Computed values

* GaY2Te in Cmcm, neutral Ga-site vacancy, Ga-rich: r2SCAN formation energy 2.74 eV
* Al2FeVHf2 in Cmcm, (010) face: r2SCAN work function 3.93 eV